Simulation summary

1. (2×2) phase of fcc-site O on Ir(111) at 1/4 ML coverage, surface Ir atom (bonded to 9 Ir, and to Cl of the adsorbate; 1.2 Å below the adsorbate-free surface's top heavy atom; one of 3 alike) beside reacted TaCl5 (split into Cl4Ta (on Ir and O) and Cl (on Ir)), coverage 0.98 per nm²: PBEsol ΔSCF on r2SCAN+rVV10 geometries (remark: its lab check passed, but had no case like this; other products may be lower) Ir 4f7/2 core-level binding energy relative to E_F (calibrated against one experimental peak) 60.54 eV, iridium 4f7/2 core-electron binding energy shift (ΔCEBE) from the same level in the substrate -0.27 eV